{"compound": "CaAu3Sn3", "space_group": "P2_1/m", "method": "r2SCAN+SOC", "calculated energy gap [eV]": 0.0}
{"compound": "Cr2AgS4(001) surface", "space_group": "C2/m", "system": "film 5.3 angstroms in thickness", "method": "HSE06", "remark": "doubtful", "magnetic moment [Bohr magnetons per atom]": 0.2}
{"compound": "BaCoGa6", "space_group": "P4/mmm", "system": "Ru replacing Co, sublattice concentration 1/4", "method": "WC", "DOS near EF (about ±0.4 eV) [states/eV per atom]": 0.492}
{"compound": "SrCaI4", "space_group": "P2/m", "system": "sheet, 2 layers", "method": "r2SCAN+D3(BJ)", "hole effective mass (harmonic mean over directions) [m_e]": 3.060}
{"compound": "K2TlBr3(010) surface", "space_group": "Immm", "system": "film 9.8 angstroms in thickness", "method": "SCAN+rVV10", "calculated energy gap [eV]": 4.1}
{"compound": "Sr2In2O5(100) surface", "space_group": "C2/m", "system": "film 9.6 angstroms in thickness", "method": "mBEEF", "electron affinity [eV]": 2.4}
{"compound": "Ag2HgSiSe3Te", "space_group": "Cm", "system": "S substituting for Se (site 2 of 2), 1 in 12", "method": "optPBE-vdW", "remark": "doubtful: it includes the strain energy of another functional's geometry", "ΔE_sub [eV]": -0.3}
{"compound": "TiRhAs(110) surface", "space_group": "F-43m", "system": "film 10.3 angstroms in thickness", "method": "SCAN+rVV10", "remark": "doubtful: the gap is so narrow that the bands may be crossed or inverted", "calculated smallest valence-to-conduction band gap at the same k-point [eV]": 0.059}
{"compound": "copper(I) tetracyanoborate (CuBC4N4)", "space_group": "P-43m", "system": "F replacing N, sublattice concentration 1/16", "method": "LDA", "remark": "doubtful: it includes the strain energy of another functional's geometry", "ΔE_sub [eV]": 1.8}
{"compound": "silver copper sulfide (AgCuS)", "space_group": "Cmcm", "system": "P replacing S, sublattice concentration 1/8", "method": "PBEsol", "calculated gap between the highest occupied and lowest unoccupied levels [eV]": 0.000}
{"compound": "Y6GaAs2", "system": "(10-10)-oriented slab, about 14 Å thick, orientation given in the ordered crystal's axes, with lutetium in place of the outermost yttrium", "method": "r2SCAN", "electron work function [eV]": 3.0}
{"compound": "MgBeSnPbP4", "space_group": "I-4", "method": "PBEsol", "ΔHf [eV/atom]": -0.1}